Simulation summary

## Ta3SBr7 (Cm)
r²SCAN+rVV10 results
density: 6.85 g/cm3
E$_{compound}$ − E$_{competing}$ phases: -29 meV/atom
cohesive energy (E$_{coh}$): 4.59 eV per atom

## NaRhAs (P2$_{1}$/c)
PBEsol results
density: 6.02 g/cm3
N(E$_{F}$): 0.04 per eV per atom